DFT results

With HSE06+SOC, we obtain for the InAlP (43.75% In)/ZnMgSe (81.25% Zn) heterojunction on Zn0.8125Mg0.1875Se(110) a valence band offset (In0.4375Al0.5625P relative to Zn0.8125Mg0.1875Se) of 0.413 eV, a computed bandgap of In0.4375Al0.5625P of 2.171 eV and a computed bandgap of Zn0.8125Mg0.1875Se of 2.487 eV.

With a dielectric-dependent hybrid+SOC, we obtain for the KNbO3/K0.5Na0.5NbO3 heterojunction on Sr0.5Pb0.5TiO3(001) a valence band offset (KNbO3 relative to K0.5Na0.5NbO3) of 0.019 eV, a computed bandgap of KNbO3 of 2.966 eV and a computed bandgap of K0.5Na0.5NbO3 of 3.093 eV.

Calculations on the GeSn (12.5% Sn)/GaAs heterojunction on AlAs0.8125Sb0.1875(110) with HSE06+SOC yield a valence band offset (Ge0.875Sn0.125 relative to GaAs) of 0.645 eV, a computed bandgap of Ge0.875Sn0.125 of 0.272 eV and a computed bandgap of GaAs of 0.951 eV.

When the interface of Ge with ZnSe is measured, the valence band offset is 1.52 eV (Ge's edge is the higher, (110) face, crystalline Ge on ZnSe(110), photoemission). With HSE06+SOC, we obtain for the ZnSe/Ge heterojunction on GaAs(110) a valence band offset (ZnSe relative to Ge) of -1.555 eV, a computed bandgap of ZnSe of 2.318 eV and a computed bandgap of Ge of 0.711 eV.

Calculations on the InGaAs (25% In)/Ge heterojunction on Ge(110) with HSE06+SOC yield a valence band offset (In0.25Ga0.75As relative to Ge) of -0.430 eV, a computed bandgap of In0.25Ga0.75As of 0.977 eV and a computed bandgap of Ge of 0.716 eV.

Calculations on the LaGa0.5Lu0.5O3/AgNbO3 heterojunction on GdScO3(001) with a dielectric-dependent hybrid+SOC yield a valence band offset (LaGa0.5Lu0.5O3 relative to AgNbO3) of -0.578 eV, a computed bandgap of LaGa0.5Lu0.5O3 of 6.703 eV and a computed bandgap of AgNbO3 of 2.268 eV.

With HSE06+SOC, we obtain for the In0.4375Ga0.5625As0.9375Sb0.0625/Hg0.0625Cd0.9375S0.8125Se0.0625Te0.125 heterojunction on InP(110) a valence band offset (In0.4375Ga0.5625As0.9375Sb0.0625 relative to Hg0.0625Cd0.9375S0.8125Se0.0625Te0.125) of 0.937 eV, a computed bandgap of In0.4375Ga0.5625As0.9375Sb0.0625 of 0.529 eV and a computed bandgap of Hg0.0625Cd0.9375S0.8125Se0.0625Te0.125 of 1.522 eV.

With HSE06+SOC, we obtain for the ZnO/Mg0.0625Cd0.125Zn0.8125O heterojunction on ZnO(10−10) (remark: this method failed a lab check: barrier for holes) a valence band offset (ZnO relative to Mg0.0625Cd0.125Zn0.8125O) of -0.029 eV.

With HSE06+SOC, we obtain for the HgCdSe (43.75% Hg)/In0.875Al0.125As0.6875P0.3125 heterojunction on GaSb(110) a valence band offset (Hg0.4375Cd0.5625Se relative to In0.875Al0.125As0.6875P0.3125) of -0.345 eV, a computed bandgap of Hg0.4375Cd0.5625Se of 0.612 eV and a computed bandgap of In0.875Al0.125As0.6875P0.3125 of 0.539 eV.

With HSE06+SOC, we obtain for the Ge/AlPSb (25% Sb) heterojunction on GaAs(110) a valence band offset (Ge relative to AlP0.75Sb0.25) of 1.045 eV, a computed bandgap of Ge of 0.711 eV and a computed bandgap of AlP0.75Sb0.25 of 1.540 eV.

Calculations on SrZr0.5Sn0.5O3/Ba0.5Ca0.5Hf0.75Ge0.25O3 on LaInO3(001) with a dielectric-dependent hybrid+SOC yield a valence band offset (SrZr0.5Sn0.5O3 relative to Ba0.5Ca0.5Hf0.75Ge0.25O3) of -0.180 eV, a computed bandgap of SrZr0.5Sn0.5O3 of 6.471 eV and a computed bandgap of Ba0.5Ca0.5Hf0.75Ge0.25O3 of 5.777 eV.

Calculations on the InGaP (50% In)/SiGe (87.5% Ge) heterojunction on GaAs(110) with HSE06+SOC yield a valence band offset (In0.5Ga0.5P relative to Si0.125Ge0.875) of -0.924 eV, a computed bandgap of In0.5Ga0.5P of 1.945 eV and a computed bandgap of Si0.125Ge0.875 of 0.764 eV.